DFT results

[r2SCAN] B6 Hf1 Ta2 (space group P6/mmm), at the lattice parameters of Ta2NbB6: average nearest-neighbor distance = 1.992 Å, avg. NN distance at the Hf site (12 neighbors) = 2.442 Å
[LDA] Ag1 Cu2 (space group Fd-3m): bulk modulus K = 160 GPa
[rev-vdW-DF2] Ag4 La3 Lu1 O4 (space group I4mm) (remark: doubtful: it includes the strain energy of another functional's geometry): mixing energy relative to LaAgO and LuAgO in the P4/nmm structure = 9.433 meV per atom
[HSE06] C3 Ti1 V1 W1 (space group P3m1), biaxially strained by +1% in the (10-10) plane (remark: without LO-TO splitting): highest-frequency Γ mode without LO–TO splitting = 691 cm-1
[r2SCAN+rVV10] B4 N1 P3 (space group Imm2), biaxially strained by +1% in the (010) plane: E(ε) − E(0) = 5.374 meV per atom, ⟨σ_∥⟩ (tension positive) = 5.713 GPa
[PBEsol] As5 Ga8 Sb3 (space group R3m): lowest optical-branch frequency at the BZ center (negative for an imaginary mode) = 26.61 cm-1, directionally averaged lattice thermal conductivity κ_L at room temperature = 15.99 W/(m·K), κ_L perpendicular to c at room temperature = 17.82 W/(m·K), phonon thermal conductivity along the c-axis at room temperature = 12.32 W/(m·K), average lattice thermal conductivity of the isotopically pure crystal at room temperature = 16.26 W/(m·K)
[TPSS] Ge1 Si1 (space group P-3m1): volume = 21 Å3/atom
[PBEsol] gadolinium orthogallate (GdGaO3) (space group R3c): bulk modulus K = 145 GPa
[PBEsol] In1 Ti2 (space group P63/mmc): enthalpy of formation = -0.2 eV/atom
[r2SCAN] Ni5 Ta1 (space group P-62m), uniaxial [0001] strain of -3%: volume = 11 Å3/atom
[HSEsol] Cs1 H4 K1 Rb2 (space group Cmmm): reciprocal of the direction-averaged inverse hole effective mass = 0.832 m0, highest Gamma-point phonon wavenumber of the calculated cell = 755.4 cm-1, mixing energy relative to Rb3KH4 and Cs3KH4 in the Cmmm structure = 0.756 meV per atom
[HSE06] rhombohedral LaFeO3 (space group R-3c), -2.4% biaxial strain in the (0001) plane (remark: doubtful): theoretical band gap E_g = 1.6 eV